Computed values

formula & symmetry & theory & mean atomic volume [Å³ per atom] \\
\hline
MnScAlS4 & Imma & r2SCAN & 20 \\
Y2CoAl3 & R-3m & r2SCAN & 19 \\